Simulation summary

[HSE06+D3] Cd2HgTe3 in Imm2: theoretical smallest direct gap = 1.12 eV, theoretical density = 6.69 g/cm3, formation energy with respect to competing phases = 5 meV/atom
[r2SCAN+rVV10, with independent particles] In5Se8 in F-43m: extinction coefficient k of the film at 193 nm = 2.07, n (film, λ = 193 nm) = 1.91
[Meep, on r2SCAN+U with the gap of HSE06] Cu2Sc2O5 in Pna21: polarization extinction ratio (PER) of the wire grid at 193 nm = 12.8 dB, transmittance of the wire-grid polariser at a wavelength of 193 nm = 46 %
[perturbation theory (r2SCAN)] Ga3O7As in R3m: clamped-ion permittivity ε∞ used for AMSET transport calculations = 3.5